Simulation summary

O interstitial in an electrode/dielectric/electrode stack of (001)-oriented monoclinic HfO₂ between TiN(111), 1.3 Å from the electrode's outer plane at interface 2, 6.3×10¹³ per cm²
functional: DFT (PBEsol)
remark: one site in one model; the oxide holds a little charge at the Fermi level; only its sign was checked against measurements
shift of the electron barrier (positive if the effective work function rises): -0.01 eV